compound, symmetry, system, functional, remark, result
dissociation of MoF6* into MoF5* and F* on the Si-terminated (112) surface of tetragonal MoSi2 precovered with 16.9 Si/nm², -, cell cross-section 1.24 nm^2, optB88-vdW//rev-vdW-DF2, "the same calculation in rev-vdW-DF2 missed its lab check on clean surfaces' barriers; the layer rearranges into a lower form than its reference; the layer has a lower arrangement that the search missed; the surface itself rearranges; counts from the reactant's rearranged layer; only an estimate, as no saddle converged; further bonds break past the saddle", activation barrier relative to the adsorbed reactant 0.07 eV
gaseous SiCl3(O2CH), -, name: trichloro(formato)silane, binary-encounter-Bethe (BEB) theory on Hartree-Fock orbitals with an ωB97M-V threshold, not checked against measurements, "rate coefficient for ionization by electron impact (Maxwell–Boltzmann distribution, k_BT_e = 2 eV) 1.4e-16 m³/s; rate coefficient for ionization by electron impact (Maxwell–Boltzmann distribution, k_BT_e = 3 eV) 1.6e-15 m³/s; rate coefficient for ionization by electron impact (Maxwell–Boltzmann distribution, k_BT_e = 5 eV) 1.4e-14 m³/s; rate coefficient for ionization by electron impact (Maxwell–Boltzmann distribution, k_BT_e = 10 eV) 8.7e-14 m³/s"
amorphous Si3N4 with 4.3×10¹⁴ cm⁻² NH2 and 4.3×10¹⁴ cm⁻² NH, -, "reaction N-H* + TiI4 → N-TiI3* + HI, 1.16 nm² slab cell, gas phase at 10 Pa", transition-state theory on HSE06-D3(BJ)//r2SCAN+rVV10, not checked against measurements; its edge-sharing tetrahedra may be unusually reactive; one patch of a glass that a learned potential made; other bonds change too; the adsorbed by-product has given its proton to another atom; the slab has a lower form, "Arrhenius activation energy of the gaseous product's desorption step, 250 °C 0.99 eV; log10 of the rate coefficient for desorption of the gaseous product in s⁻¹ at 250 °C 6.3"
boron–tin neutral-atom pair in isolation, -, "lowest state found, E(AB) − E(A) − E(B)", scalar-relativistic PBE0, not checked against measurements, pair potential V(r) at r = 0.4 Å 993.0 eV; pair potential V(r) at r = 0.45 Å 736.4 eV; pair potential V(r) at r = 0.5 Å 556.2 eV; pair potential V(r) at r = 0.6 Å 320.1 eV; pair potential V(r) at r = 0.7 Å 187.9 eV; pair potential V(r) at r = 0.8 Å 114.3 eV
decomposition of adsorbed Ta(NH2)I2 to adsorbed Ta(NH2)I and adsorbed I on the nitrogen-terminated (10-11) face of ε-TaN, -, -, rev-vdW-DF2, this method missed its lab check, activation barrier relative to the adsorbed reactant 0.11 eV
O at the coincidence interface of Rh(111) with β-Si3N4(0001), -, "one solute atom per 1.56 nm², matched at 25:3 surface cells, rotated by 30°, Si3N4 strained by 2% and 2%", RPBE, "not checked against measurements; an idealized interface, with no sites tried inside the Si3N4", "segregation energy at the most stable site, relative to an interstitial site in bulk Rh (negative = favorable segregation) -2.62 eV"
the reaction CCCHO* + O* → CCCO* + OH* on Cu(111), -, -, harmonic transition-state theory on rev-vdW-DF2, this method missed its lab check on barriers, "lg(kf/s⁻¹) at 200 °C, site-normalised, unit coverages 5.5; lg(kf/s⁻¹) at 300 °C, site-normalised, unit coverages 6.8; lg(kf/s⁻¹) at 400 °C, site-normalised, unit coverages 7.8; log10 of the reverse rate constant in s⁻¹ at 300 °C, per site at unit coverages 3.4"
amorphous indium gallium zinc oxide with an atomic ratio of In:Ga:Zn = 10:1:1, -, "O atom (bonded to 2 In, 1 Ga and 1 Zn; 3.04 Å from the defect) at interstitial H (charge +1; as a hydroxyl; nearest metals Zn at 2.2 Å, In at 2.5 Å, In at 2.6 Å, In at 2.7 Å and In at 2.9 Å)", HSE06 on r2SCAN geometries, such values missed their lab check; a learned potential made the glass, ¹⁷O QCC (C_Q) -2.56 MHz
Br-covered Si(001)-2×1, -, "reaction H2(g) + Br* → H* + HBr(g) (exchange with a surface group; the two bonds swap partners) at a surface Si atom, periodic surface cell, 2.36 nm²", transition-state theory on ωB97M-V//r2SCAN+rVV10, not checked against measurements, log10 of the reaction rate per free site in s⁻¹ from the gas at 1 Torr and 400 °C -11.7; log10 of the reaction rate per free site in s⁻¹ from the gas at 1 Torr and 600 °C -8.1; log10 of the reaction rate per free site in s⁻¹ from the gas at 1 Torr and 800 °C -5.8; log10 of the reaction rate per free site in s⁻¹ from the gas at 1 Torr and 1000 °C -4.2
WSi2, I4/mmm, "free-standing 0.68 nm thick (110) film, 3 atomic layers, with 5.6 N atoms/nm² adsorbed in an ordered layer on the top face, 300 K, current along [1-10]", PBEsol + non-self-consistent spin-orbit coupling on rescaled r2SCAN geometries, not checked against measurements, ballistic conductance per unit width at E − EF = -0.2 eV 4.75 G₀/nm; ballistic conductance per unit width at E − EF = -0.1 eV 4.80 G₀/nm; ballistic conductance per unit width at E − EF = +0.1 eV 5.35 G₀/nm; ballistic conductance per unit width at E − EF = +0.2 eV 4.71 G₀/nm
ruthenium, "P63/mmc, No. 194", "compressed along the [0001] axis, cell otherwise free to relax", r²SCAN, -, stored elastic energy at 0.8% strain in compression 1.7 meV atom⁻¹; stored elastic energy at 2% strain in compression 10.5 meV atom⁻¹; stored elastic energy at 4% strain in compression 43.4 meV atom⁻¹; stored elastic energy at 6% strain in compression 100.4 meV atom⁻¹; stored elastic energy at 8% strain in compression 181.5 meV atom⁻¹; stored elastic energy at 10% strain in compression 285.3 meV atom⁻¹
clean TiN(100), -, "MoOCl4 adsorbed on a full inhibitor layer of butanethiol (bound by BuSH → C4H9S* + ½ H2; 5.6 per nm²), less one molecule per cell,, simulation cell cross-section 1.78 nm²", optB88-vdW//r2SCAN+rVV10, "not checked against measurements; it binds more strongly between the inhibitors; the adsorbed precursor is ionized, so this holds only at about one per cell; the reference layer relaxed to a lower form", molecular adsorption energy (negative if bound) -1.34 eV
gas-phase reaction GeCl2(OH)2 → GeCl(OH)2 + Cl, -, -, CCSD(T)//PBE0-D3(BJ), -, "bond dissociation enthalpy, ΔH_298 391.1 kJ mol⁻¹"
hydroxylated m-HfO2(-111) with terminal and bridging OH coverages of 2.3 and 2.3 nm⁻², -, "surface O atom (bonded to Hf, and to Hf of the adsorbate; accepting an H bond from O; 0.2 Å above the adsorbate-free surface's top heavy atom) beside the adsorbed product of the step (O)2Hf(NMe2)2* + H2O → (O)2Hf(NMe2)(OH)* + HNMe2 (earlier: Hf(NMe2)4 binds at O-H and loses NMe2 as HNMe2, then the grafted group loses NMe2 as HNMe2 to another O-H), θ = 0.76 nm⁻²", HSE06 ΔSCF on r2SCAN+rVV10 geometries, "its lab check passed, but had no case like this; the product may have lower forms", oxygen 1s ionisation energy referred to the adsorbate-free surface's vacuum level after calibration against a single measured line 534.33 eV; O 1s BE shift from the substrate signal -0.86 eV
wurtzite AlN co-doped with Ca (16.7% of cation sites) and Sn (16.7% of cation sites), -, "fully relaxed, single Al32Ca8Sn8N48 SQS", r2SCAN+rVV10, -, stiffened longitudinal acoustic velocity along c 8.44 km/s
"dried non-crystalline SiO2 featuring exposed, strained Si sites and free OH groups at an areal density of 1.4 nm⁻²", -, "reaction B2H6 → B2H5* + H* (in which further bonds part too, opening one of the surface's Si-O bonds), simulation cell cross-section 1.45 nm²", HSE06-D3(BJ)//r2SCAN+rVV10, r2SCAN+rVV10 missed its lab check on barriers; one patch of a glass that a learned potential made; the slab has a lower form, "ETS − EIS, with the adsorbed state as initial state (IS) 0.60 eV; transition-state energy relative to the separated reactants 0.15 eV"
polycrystalline CsCl-type RuAl interconnect line with no liner, -, "aspect ratio 2, 295 K, diffuse walls, grain length = line width", r2SCAN + a Boltzmann-Landauer line model, "not checked against measurements; some of the line model's inputs missed their lab checks; the comparison may favor copper; the grain boundaries' resistance may not be converged; a grain boundary is taken without spin, though a magnetic state lies lower; another form of a grain boundary would change it", "ratio of line resistance to that of Cu with a 2 nm liner, 10 nm trench 1.19; ratio of line resistance to that of Cu with a 2 nm liner, 20 nm trench 2.17; ratio of line resistance to that of Cu with a 2 nm liner, 50 nm trench 3.08"
amorphous In-Zn oxide (In:Zn = 1:3), -, "O atom (neighbours Zn at 1.91 Å (which has 3 O), Zn at 2.00 Å (4 O), Zn at 2.01 Å (4 O), In at 2.14 Å (5 O); 3.08 Å from the defect) at an O vacancy (charge +2; the missing O was bonded to 2 In and 2 Zn; nearest metals In at 2.2 Å, Zn at 2.5 Å, Zn at 2.5 Å, In at 2.7 Å and In at 3.2 Å), 1 eV broadening, energy scale calibrated to ZnO's measured peak", r2SCAN with half a core hole, not checked against measurements; a learned potential made the glass, O K-edge absorption intensity at the top of peak 1 of 3 (as a cross section) 1.07 Mb; absolute height of the 2nd of 3 peaks in the oxygen K-edge absorption spectrum 0.71 Mb; photoabsorption cross-section σ at the 3rd of 3 O K-edge peaks 0.74 Mb
Cl in place of one Pd atom 3.9 Å below the Pd(100) surface, -, -, rev-vdW-DF2, -, height h of Cl above the top atoms of the bare surface -3.74 angstrom; shift of Cl from its lattice site 0.35 angstrom; nearest Cl–Pd separation 2.52 angstrom; net Bader charge of Cl -0.32 e; largest atomic displacement in the host lattice 0.09 angstrom
conversion of RhCl(PF3)2* + SiH3* to Rh(PF3)2* + SiH3Cl* on the Si-terminated (011) slab of RhSi in the MnP structure (unit cell with b < a < c), -, -, harmonic transition-state theory on RPBE//rev-vdW-DF2, -, "lg(kf/s⁻¹) at 200 °C, site-normalised, unit coverages 3.8; lg(kf/s⁻¹) at 300 °C, site-normalised, unit coverages 5.4; lg(kf/s⁻¹) at 400 °C, site-normalised, unit coverages 6.5; log10 of the reverse rate constant in s⁻¹ at 300 °C, per site at unit coverages 11.0"
Mo, Im-3m, Ca on Mo's site at the top of the slip by 1/2[11-1] on (112), r²SCAN, -, "Bader charge on Ca at the site closest to the fault plane 1.11 e; distance between calcium and its closest atom, for Ca on the site nearest the fault plane 2.803 angstrom; Bader charge of Ca far from the fault 1.05 e; shortest interatomic distance to Ca at a site far from the fault 2.804 angstrom; ΔV_rel at a site remote from the fault plane 6.0 Å³"
S substituting for Si at the metastable form of the coincidence interface of C54 TiSi2(001) with N-terminated wurtzite AlN(000-1), -, "solute coverage of one atom per 0.79 nm², surface unit cells matched 4:9, relative rotation 0.1°, 2.5% and 1.9% strain on AlN, a < b < c setting", r²SCAN, "this method missed its lab check; an idealized interface, with no sites tried inside the AlN; the clean interface may be only metastable; the conductor would break within itself first; includes a transfer of charge that parted faces wouldn't have", "Rice-Wang change in work of separation per solute atom, solute on the AlN fracture surface (negative if embrittling) 0.73 eV; solute-induced change in the work of separation per unit area, with the solute left on the AlN fracture surface 0.15 J/m^2"
amorphous indium gallium zinc oxide with an atomic ratio of In:Ga:Zn = 3:1:2, -, "Ga atom (bonded to 4 O; 3.48 Å from the defect) at interstitial H (charge +1; as a hydroxyl; nearest metals Zn at 2.3 Å, Zn at 2.4 Å, In at 2.6 Å, In at 2.6 Å and In at 2.8 Å)", r²SCAN, such values missed their lab check; a learned potential made the glass, ⁷¹Ga quadrupolar coupling constant C_Q 17.4 MHz; quadrupolar asymmetry parameter ηQ 0.66
amorphous In-Ga-Zn oxide (In:Ga:Zn = 1:1:4), -, "Zn atom (bonded to 4 O; 3.88 Å from the defect) at an O vacancy (charge +2; the missing O was bonded to 2 In and 2 Zn; nearest metals Zn at 2.4 Å, In at 2.4 Å, In at 2.4 Å, Zn at 2.9 Å and Zn at 3.4 Å)", r²SCAN, "not checked against measurements; a learned potential made the glass; without the cell's charged background, about 0.2 eV higher per unit of positive charge; with the core hole its sign may differ", Zn 1s BE shift (initial state only) vs. mean Zn BE of the defect-free film 0.30 eV; initial-state Zn 1s core-level shift (CLS) from the same atom's binding energy in the pristine structure 0.19 eV